Computed values

We ran transition-state theory on r2SCAN+rVV10 (no better than guessing on published processes) on the initial uptake of bis(acetylacetonato)dicarbonylruthenium with no inhibitor on Cu2O(100) (native Cu oxide model, 5.6 bridging OH/nm²) vs. a-SiO2 (4.1 OH/nm²) (precursor at 10 Pa) (remark: this method missed its lab check on sticking probabilities; first steps on ideal surfaces, not a film's selectivity; one patch of a glass that a learned potential made; the limits are for a further step that takes 1 s or no time; the slab has a lower form; this approach missed its lab check on selectivity; uptake on SiO2 is rough; uptake on oxidised Cu is rough) and found that its lower limit of the base-10 logarithm of the rate of uptake on oxidised Cu relative to that on SiO2 at 150 °C is -3.5 and its upper limit of log10 of the uptake rate on oxidized Cu over that on SiO2 at 150 °C is 1.6.